First-principles data

formula  system  functional  remark  ΔE vs. bulk rutile (P42/mnm) [meV per cation]  E$_{bulk}$(parent crystal) − E$_{bulk}$(rutile, P42/mnm) [meV per cation]
unsupported (101) thin film of I41/amd anatase TiO$_2$ with a thickness of 6 metal-atom layers  zero adsorbate coverage  PBEsol on r2SCAN+rVV10 geometries  not checked against measurements; these methods wrongly put other TiO2 phases below rutile  57.0  -63.4